Simulation summary

We ran LDA on Ca$_6$SeTe$_2$S$_3$ [C2] (remark: doubtful: it includes the strain energy of another functional's geometry) and found that its energy of mixing ΔE$_{mix}$ (reference states: Ca$_6$SeTe$_5$ and Ca$_6$SeS$_5$, both in space group C2/m) is 46.44 meV/atom.